Compound  Space group  System  Method  Remark  Result
Ba2CuN2 (100) surface  I4/mmm  8.0 Å film  r²SCAN  -  WF 1.71 eV
Ti3NiS6  R-3  -  GFN1-xTB (tight binding)  -  electronic density of states near the Fermi level (within about 0.4 eV) 1.998 states/eV per atom
Hf2ZrNbS8  Pm  two-dimensional (2D) nanosheet, 1 layer  HISS+SOC  -  electronic density of states near the Fermi level (within about 0.2 eV) 0.214 states/eV per atom
Hf6PtIn2  P-62m  neutral In vacancy, 27-atom cell  r²SCAN  -  electronic density of states near the Fermi level (within about 0.4 eV) 0.845 states/eV per atom
GaAl5N5P  Cm  point defect C_N (site 2 of 5), 1 in 15  DSH  -  theoretical E_gap (HOMO-LUMO) 0.000 eV
CsCeS2  R-3m  -  vdW-DF-cx+SOC  -  largest atomic spin magnetic moment 0.870 μ_B; maximum absolute m_orb over all atomic sites 0.770 μ_B
RuIrCo3  Imm2  (010) surface, 5.3 Å film  HISS  -  magnetic moment 1.88 Bohr magnetons per atom
Gd3SbO3  C2/m  Ba substituting for Gd (site 2 of 3), 8.33% Ba  PBEsol  not the ground state  electronic density of states near the Fermi level (within about 0.4 eV) 0.268 states/eV per atom; near-E_F spin polarization -76.22 %; largest atomic spin magnetic moment 6.837 μ_B
YAg2Al2  P4/nmm  -  r²SCAN  -  volume per atom 19.8 Å³/atom
Mn3Fe2Co2 (11-20) surface  R-3m  4.8 Å film  HISS  doubtful  electronic density of states near the Fermi level (within about 0.2 eV) 0.266 states/eV per atom
SrAg2SbAs  P4/nmm  (100) surface, 9.2 Å film  r²SCAN+SOC  -  WF 4.33 eV
Zr4NbN4  I4/m  point defect Zr_i^{0}, 36-atom cell, from the pure elements  r²SCAN  -  ΔE_f 8.51 eV